Calculated properties

PET-MAD-S 1.6 (machine-learned potential) run on Cd6S5Se (P3m1, #156) finished: lowest ω_opt(Γ) (< 0 if imaginary) = 23.58 cm-1
rigid-ion Morse (force field) run on BaCaO6Sn2 (P4/mmm, #123) finished: lowest ω_opt(Γ) (< 0 if imaginary) = -42.29 cm-1
PBEsol run on Na2NiO2 (Immm), +3% uniaxial strain along [100] finished: lowest ω_opt(Γ) (< 0 if imaginary) = 141.9 cm-1
SevenNet-l3i5 (machine-learned potential) run on PbTi2SnO6 (P4/mmm), at 3 GPa finished: lowest ω_opt(Γ) (< 0 if imaginary) = -178.1 cm-1